With r²SCAN, we obtain for a Zn atom (neighbours O at 1.85, 1.86 and 2.00 Å; nearest metal Ga at 2.72 Å; 4.1 Å from the defect) at an O vacancy (charge +1; the missing O was bonded to 1 In, 1 Ga and 1 Zn; nearest metals In at 1.8 Å, Zn at 2.1 Å, Ga at 2.8 Å, In at 3.0 Å and Ga at 3.3 Å) in amorphous InGaZnO4 of low density (5.24 g/cm³) (remark: a learned potential made the glass; this form is never the stable one in HSE06) a spin-up minus spin-down s-electron count in the atomic PAW sphere of 0.005 electrons, an atomic p spin population (PAW sphere) of 0.003 electrons and a n<sub>d</sub>↑ − n<sub>d</sub>↓ in the atom's PAW sphere of 0.000 electrons.